indium gallium zinc oxide (ZnInGaO4) in R3m, point defect Cr_i; r2SCAN with HSE06 band edges (remark: a lower state may be missing; a further charge may be stable); lowest value of q among the stable charge states 2 e
beta-Si3N4 in P63/m, Zr on Si's site; r2SCAN with HSE06 band edges (remark: a charge may not be stable; a further charge may be stable; the carriers may be the host's own); lowest value of q among the stable charge states -4 e
ferroelectric orthorhombic hafnium oxide, point defect Ru_i; DD-RSH-CAM (remark: a lower state may be missing; a further charge may be stable; this method missed its lab check); lowest value of q among the stable charge states -2 e
3R-MoS2 in R3m, Cl on S's site, on the 3a site with 3 Mo neighbours at a mean 2.40 Å; r2SCAN+rVV10 with HSE06 band edges (remark: a charge may not be stable; this method missed its lab check); lowest value of q among the stable charge states -1 e
4H-silicon carbide, point defect K_C, site 2b, first coordination shell 4 × Si, average site–Si distance 1.88 Å; DD-RSH-CAM; lowest value of q among the stable charge states -2 e
Al7BN8 in Cm, point defect Ge_Al, alloy with ordered site occupancy, 4b crystallographic site with 4 adjacent nitrogen atoms, 1.88 Å away on average; DD-RSH-CAM (remark: a charge may not be stable; the carriers may be the host's own; this method missed its lab check); lowest value of q among the stable charge states -2 e
rutile magnesium fluoride in P42/mnm, point defect S_F; DD-RSH-CAM (remark: a further charge may be stable; this method missed its lab check); lowest value of q among the stable charge states -1 e
InAl7N8 in Cm, Ti on Al's site, an ordered alloy, on the 4b site with 4 N neighbours at a mean 1.90 Å; DD-RSH-CAM (remark: a charge may not be stable; this method missed its lab check); lowest value of q among the stable charge states -1 e
zinc blende GeSi in F-43m, point defect Cu_Si; DD-RSH-CAM (remark: a charge may not be stable; a lower state may be missing; a further charge may be stable; this method missed its lab check); lowest value of q among the stable charge states -2 e